Simulation summary

crystal & case & functional & remark & result \\
\hline
exchange reaction WCl$_5$(g) + Zn(C$_2$H$_5$)$_2$(g) → W(C$_2$H$_5$)Cl$_4$(g) + Zn(C$_2$H$_5$)Cl(g) & - & PW6B95-D3(BJ)//ωB97X-D3(BJ) & not checked against measurements; strong spin-orbit coupling is left out & reaction enthalpy ΔH$_r$ (298 K) -83.9 kJ mol⁻¹ \\
gas-phase reaction SiF3CH3 → SiF2CH2 + HF & - & ωB97M(2)//PBE0-D3(BJ) & not checked against measurements & heat of reaction, ΔH, at 298 K 430.9 kJ mol⁻¹ \\
gas-phase reaction SiH3CH3 → SiHCH3 + H2 & - & r²SCAN-D4//PBE0-D3(BJ) & not checked against measurements & heat of reaction, ΔH, at 298 K 250.7 kJ mol⁻¹ \\
gas-phase reaction BiH2(NEt2) → BiH3 + EtN=CHMe & - & ωB97M(2)//PBE0-D3(BJ) & not checked against measurements & ΔrH(298 K) 44.6 kJ mol⁻¹ \\
exchange reaction InF$_3$(g) + Si$_2$H$_6$(g) → InHF$_2$(g) + SiH$_3$SiH$_2$F(g) & - & r²SCAN-D4//ωB97X-D3(BJ) & not checked against measurements & reaction enthalpy ΔH$_r$ (298 K) -99.3 kJ mol⁻¹ \\
gas-phase reaction Te(OiPr)2 → Te(OH)(OiPr) + propene & - & CCSD(T)//PBE0-D3(BJ) & not checked against measurements & ΔrH(298 K) 69.7 kJ mol⁻¹ \\
gas-phase reaction MoCl5 + H2O → MoCl4(OH) + HCl & - & ωB97M(2)//PBE0-D3(BJ) & not checked against measurements & ΔrH(298 K) -5.4 kJ mol⁻¹ \\
gas-phase reaction BMe2(OiPr) → BHMe2 + Me2CO & - & PBE0-D3(BJ) & not checked against measurements & ΔrH(298 K) 195.7 kJ mol⁻¹; ΔS(298 K, 1 bar) for the reaction 183 J/(mol K) \\
gas-phase reaction Al(C2H5)2(MeCp) → Al(C2H5)(MeCp)(CH2) + CH3 & - & rev-vdW-DF2//PBE0-D3(BJ) & not checked against measurements & heat of reaction, ΔH, at 298 K 341.7 kJ mol⁻¹ \\
the gas-phase reaction Sc(iPr)3 → ScH(iPr)2 + propene & - & r²SCAN-D4//PBE0-D3(BJ) & not checked against measurements & ΔrH(298 K) 104.3 kJ mol⁻¹ \\
B(CH$_3$)$_3$ + Si$_2$H$_6$ → CH$_3$B(CH$_3$)SiH$_3$ + SiH$_3$CH$_3$ (silylation, gas phase) & - & r²SCAN-D4//ωB97X-D3(BJ) & not checked against measurements & reaction enthalpy ΔH$_r$ (298 K) 31.9 kJ mol⁻¹ \\
the gas-phase reaction Co(MeCp)(chd) + H2 → CoH(chd) + MeCpH & chd: 1,3-cyclohexadiene & PBE0-D3(BJ) & not checked against measurements & ΔrH(298 K) 182.8 kJ mol⁻¹; ΔS(298 K, 1 bar) for the reaction 96 J/(mol K) \\